r2SCAN predicts that GaPd3Ba2 in Cmcm has an average imaginary part of the interband relative permittivity (800–2500 nm) of 20.